DFT results

PBEsol predicts that the Ti8C2N3 (110) surface in C2/m (15.3 Å thick film) has an average DOS within approximately ±0.2 eV of the Fermi level of 0.730 states/eV per atom.

HSE06 predicts that CaMg5Y4 in P4/mmm has an average DOS within approximately ±0.2 eV of the Fermi level of 0.803 states/eV per atom.